tetragonal MgSnSb₂ (magnesium tin antimonide) (I4̄2d, tetragonal), indium on the magnesium site, substituted fraction x = 1/10 | DFT (PBEsol) (remark: doubtful) | substitutional energy 0.54 eV
trigonal MgCd₂HgTe₄ (magnesium cadmium mercury telluride) (P3m1, trigonal) | MACE-MPA-0+D3(BJ) (machine-learned potential) | lowest q = 0 optical phonon frequency ν_opt (minus sign if imaginary) 19.61 cm⁻¹
Co13Pd (Cm), neutral Co vacancy (site 1 of 13), 42-atom cell, Pd-rich | HSE06 hybrid DFT (remark: doubtful: it includes the strain energy of another functional's geometry) | formation energy 0.56 eV
monoclinic In₃Ga₄AlAs₈ (indium gallium aluminum arsenide) (Pm, monoclinic) | PET-OMat-S (machine-learned potential) | formation energy from the elements -0.29 eV/atom
tetragonal SrAuIn₂Ge (strontium gold indium germanide) (I4mm, tetragonal), sodium on the strontium site, substituted fraction x = 1/5 | DFT (PBEsol) | cell length a 4.499 angstrom | lattice constant c 11.84 angstrom | average distance from the impurity site to the 16 nearest atoms 3.561 angstrom | change in average atomic volume -0.477 %
trigonal Zr₈Al₂C₃N₃ (P3̄m1, trigonal), neutral nitrogen vacancy defect (site 1 of 2), 48-atom supercell, referenced to the pure elements | MACE-MPA-0 (machine-learned potential) | formation energy 2.85 eV
trigonal HfTiN₂ (hafnium titanium nitride) (P3̄m1, trigonal) | r2SCAN meta-GGA | cell length a 3.105 angstrom | lattice constant c 15.15 angstrom | ρ 10.01 g/cm³ | mean nearest-neighbour distance 2.186 angstrom | shortest interatomic distance 2.150 angstrom
monoclinic In₄Ga₃AlSb₈ (indium gallium aluminum antimonide) (Cm, monoclinic), neutral oxygen interstitial, 32-atom supercell, referenced to the pure elements | rMS-RPBEl (remark: doubtful: it includes the strain energy of another functional's geometry) | formation energy -1.95 eV
orthorhombic SiO₂ (Ama2, orthorhombic), phosphorus on the oxygen site (site 3 of 3), substituted fraction x = 1/24 | DFT (PBEsol) | net spin magnetic moment per cell 1 μ_B | max. atomic spin moment m_s 0.432 μ_B
orthorhombic Nb₂WRuO₈ (niobium tungsten ruthenium oxide) (Cmmm, orthorhombic), (010) slab, 6.9 Å thick film | HSE06 hybrid DFT | work function Φ 4.84 eV
monoclinic ZrTaIr₂Si₂ (zirconium tantalum iridium silicide) (P2₁/m, monoclinic) | OFR2 | D(E) averaged from about 0.4 eV below to about 0.4 eV above E_F 0.472 states/eV per atom
tetragonal intermetallic Pd₃CuGa₂ (P4/mmm, tetragonal) | r2SCAN meta-GGA | formation energy from the elements -0.48 eV/atom